Task: estimate the r2SCAN+SOC result for neutral interstitial tin in rhodium tin antimonide Rh4Sn3Sb (space group Pm) (32-atom cell, chemical potentials of the pure elements) (remark: doubtful: it includes the strain energy of another functional's geometry).
Answer: defect formation energy 3.0 eV

Task: estimate the MACE-MPA-0 (machine-learned potential) result for a neutral vacancy on the platinum sublattice (next to 1 Hf and 11 Pt) in intermetallic HfPt8 (space group I4/mmm) (27-atom simulation cell, Pt-rich chemical potentials).
Answer: defect formation energy 1.5 eV

Q: What does SOGGA give for a neutral vacancy on the oxygen sublattice (site 4 of 6) in scandium zinc indium oxide ScZn3InO6 (space group R3m) (33-atom cell, chemical potentials of the pure elements) (remark: doubtful: it includes the strain energy of another functional's geometry)?
A: The defect formation energy is 5.8 eV.

Q: What does PET-MAD-S 1.6 (machine-learned potential) give for a neutral vacancy on the antimony sublattice (8-fold site) in La4Sb3O4 (space group C2) (33-atom cell, chemical potentials of the pure elements)?
A: The defect formation energy is 0.3 eV.